Calculated properties

PET-OMat-S (machine-learned potential) gives Pb<sub>2</sub>Os<sub>3</sub>La in P6/mmm a ΔH<sub>f</sub> of 0.60 eV atom⁻¹. r²SCAN predicts that Al<sub>3</sub>NPAs in P3m1 (remark: without LO-TO splitting) has a highest phonon wavenumber at q = 0 (without LO–TO splitting) of 683 1/cm. GGA-PBEsol gives Nb<sub>6</sub>W in Fmmm (uniaxial strain ∥ [100]: +1.2%) a longest W bond length in the first coordination shell of 2.788 angstrom and an average strain perpendicular to the loading direction of -0.387 %. mBJ gives SnCs<sub>4</sub>S<sub>4</sub> in P-43m an electron effective mass m* of 2.12 m0. GGA-PBEsol gives a free-standing 2D crystal of As<sub>2</sub>S<sub>3</sub> (ΔL/L<sub>0</sub> = +2% along the in-plane direction orthogonal to a shortest lattice vector, other dimensions clamped) an E<sub>vac</sub> − E<sub>VBM</sub> of 5.67 eV. r²SCAN predicts that WTaN<sub>2</sub> in P3m1 has a density of electronic states g(E) within roughly 0.2 eV on either side of the Fermi level of 0.733 states/eV per atom and a mean Fermi velocity ⟨v<sub>F</sub>⟩ of 2.767 10⁵ m/s. Stillinger-Weber (force field) predicts that CdHgS2 in P3m1 (remark: without LO-TO splitting) has a highest phonon wavenumber at q = 0 (without LO–TO splitting) of 370 1/cm. RPBE gives a free-standing 2D crystal of Mg<sub>2</sub>PBr a computed E<sub>g</sub> (direct) of 0.965 eV.